{"formula": "K₄CuSi₂O₇", "sg": "P-1, triclinic", "xc": "r2SCAN+U", "largest spin moment within a sphere [μB]": 0.63}